Simulation summary

crystal, space group, case, functional, remark, result
polar Pca2₁ HfO2 containing Cd on 9.38% of cation sites together with compensating O-site vacancies on 4.69% of O sites, -, "unstressed, disorder represented by a single Hf29Cd3O61 quasirandom cell", r2SCAN, not checked against measurements, "B_H 204 GPa; Hill average of the shear modulus, μ_H 85 GPa"
Si, -, "Cd interstitial defect, μ_tot(q = +1) = 1 μB, μ_tot(q = 0) = 0 μB, q = 0 in a metastable atomic configuration", HSE06, one charge is never the lowest (negative U); such values missed their lab check, "relaxation energy in charge state +1, from the equilibrium geometry of charge state 0 0.01 eV; mean number of phonons emitted (Huang–Rhys factor) on relaxing in charge state +1 from the charge 0 geometry 0.24; effective phonon energy at charge +1, +1/0 configuration coordinate 32 meV; relaxation energy in charge state 0, from the equilibrium geometry of charge state +1 0.01 eV; mean number of phonons emitted (Huang–Rhys factor) on relaxing in charge state 0 from the charge +1 geometry 0.24; effective phonon energy at charge 0, +1/0 configuration coordinate 31 meV"
ZrO2 in the polar orthorhombic Pca2_1 structure with Y replacing 6.25% of the cations and O vacancies on 1.56% (compensating) and 1.56% (uncompensated) of the O sites, -, "σ = 0, Zr30Y2O62 SQS (one configuration), homogeneous P reversal through Pbcm, O anions traversing the metal planes", r2SCAN+rVV10, this method missed its lab check; real films switch at far lower fields, "intrinsic coercive field from the maximum slope of the switching path, forward 14.0 MV/cm; intrinsic switching field from the maximum slope of the energy path, backward 13.0 MV/cm"
the gas-phase dissociation MoCl6⁺ (rearranged) → MoCl5⁺ + Cl, -, -, ωB97M-V//ωB97X-D3(BJ), not checked against measurements; far from the other functionals, dissociation energy D_0 1.66 eV
monoclinic GaInO4Zn, "P2/m, #10", "Ga-site Rh, ordered cation sublattice, most stable configuration taken separately for each charge state", HSE06, the supercell may bias an open shell's anisotropy; not checked against measurements, "lowest diagonal component of the elastic dipole tensor in its principal axes, for charge state +1 and a Fermi level at the valence band edge (positive if it swells the crystal) 2.5 eV; elastic dipole tensor, middle principal component, q = +1, E_F at VBM, positive if the defect expands the lattice 6.4 eV; most positive principal value of the elastic dipole tensor for charge state +1, Fermi level pinned at the VBM (positive for an expansive defect) 6.7 eV"
2H-S2W, -, "Al interstitial defect, each chemical potential set to the energy per atom of the pure element", rev-vdW-DF2 with HSE06 band edges, a lower state may be missing; not checked against measurements, formation energy (E_F = E_g/2) 1.84 eV; ground-state defect charge for E_F − E_V = E_g/2 1 e
gaseous V(vinyl)Cl3, -, name: trichloro(vinyl)vanadium, binary-encounter-Bethe (BEB) theory on Hartree-Fock orbitals with an ωB97M-V threshold, not checked against measurements; its ionization threshold is unsure; Hartree-Fock's electronic state may differ from DFT's, peak electron-impact TICS 16.2 Å²; electron energy at the ionization cross section maximum 75 eV
180° domain wall on the (10-10) plane in wurtzite Al0.833Mg0.083Hf0.083N, -, "IDB*-type inversion domain wall (zigzag), one random occupation of a 216-site cell", r2SCAN+rVV10, -, d_mean(Al) inside a domain 1.899 Å; d_mean(Mg) inside a domain 2.053 Å; d_mean(Hf) inside a domain 2.033 Å; ⟨d(Al)⟩ at the DW 1.894 Å; ⟨d(Mg)⟩ at the DW 2.062 Å; ⟨d(Hf)⟩ at the DW 2.064 Å
bare RuAl (110) substrate, -, "F atom (bonded to W, and to Al of the surface; F-W 2.18 Å, F-surface Al 1.86 Å; one of 2 alike) of intact adsorbed WF6, surface coverage 1.00 nm⁻²", r2SCAN+rVV10, "partly dissociated, with a bond stretched by over 18%; at best metastable, as a reacted form is lower", vertical distance above the highest heavy atom of the adsorbate-free surface 1.9 Å
bcc W(110) / one sheet of 2H-MoS2 / bcc W(110) junction, -, "bottom first, surface-cell ratio 6:5:6, strained no more than 1.2%, each crystal rotated 19° then 19° from the previous one measured between close-packed rows, zigzag rows of the sheet", rev-vdW-DF2, the same calculation in r2SCAN missed its lab check; an idealized interface, work of adhesion (between the 2H-MoS2 and the upper W) 1.73 J/m²
solid Mo2(C8H18N2)3 (C8H18N2 has SMILES CC(C)[N-]CC[N-]C(C)C), -, "molecular crystal, SG C2/c, 2 f.u./primitive cell", rev-vdW-DF2, -, d_avg(Mo–N) 1.978 Å; mean bridged Mo-Mo distance 2.197 Å; minimum intermolecular H–H distance 2.20 Å; shortest intermolecular carbon–hydrogen contact distance 2.99 Å; minimum intermolecular C–C distance 3.66 Å
M-phase (P21/c) Hf0.5Zr0.5O2 (010) film with 7 layers of metal ions and vacuum on both sides, -, "alternating Hf/Zr atomic layers, clean surfaces", r2SCAN+rVV10, not checked against measurements, mean bond distance from surface O to its 2 nearest-neighbor cations 1.98 Å; mean Bader charge of 2-coordinate oxygen at the surface -1.24 e; mean bond distance from surface O to its 4 nearest-neighbor cations 2.23 Å; mean Bader charge of 4-coordinate oxygen at the surface -1.37 e